Computed values

rVV10 gives PPbF7 (P-1) a volume of 12.7 Å³/atom.